Calculated properties

We ran rSCAN on GaAl2P2As (space group I-4m2, no. 119) (+4.5% [110] uniaxial strain) and found that its total energy per atom referenced to zero strain is 12.80 meV/atom and its longitudinal stress in uniaxial tension (+) or compression (−) is 4.505 GPa.
When C (space group Fd-3m) (+2.25% shear strain between [001] and [110]) is calculated with DFT-PBEsol, the theoretical energy gap is 3.95 eV. Experimentally, unstrained C (diamond, Fd-3m) has a band gap of 5.5 eV (bulk).
When Be2Zn3S4Se (space group I-4m2, no. 119) is calculated with PBE0+SOC, the theoretical energy gap is 4.50 eV.
We ran DFT-r2SCAN on MgMoNi2C (space group P4/mmm, no. 123) and found that its magnetization M is 0.33 μB/atom.
When Li2O (space group Fm-3m) (+2.25% shear strain between [001] and [110]) is calculated with DFT-r2SCAN, the static εr is 7.0. As measured, unstrained Li2O (Fm-3m) has a static permittivity of 8.1 (single crystal, 298 K).
When Ba2PdGe (space group R3m, no. 160) is calculated with DFT-PBEsol, the room-temperature resistivity is 61.5 uOhm cm.
We ran AM05 on chalcopyrite-type CuPN2 and found that its cell volume per atom is 9.6 A^3/atom.
We ran PET-OMAD-S (machine-learned potential) on Au3BiTe4 (space group C2/m, no. 12) (lattice fixed to that of Ag3BiTe4) and found that its lowest ω_opt(Γ) (< 0 if imaginary) is -46.31 cm⁻¹.
We ran HISS+SOC on In3AlP2Sb2 (space group Pmm2, no. 25) and found that its theoretical energy gap is 1.02 eV.
We ran r2SCAN+rVV10 on NaAgAl2S4 (space group I-4, no. 82) and found that its electron effective mass m* is 0.27 m₀.
We ran DFT-PBEsol on CaBO3 (space group P1, no. 1) and found that its cell volume per atom is 11.8 A^3/atom.
We ran mTASK on SnSi7C8 (space group R3m, no. 160) and found that its electron effective mass m* is 0.46 m₀.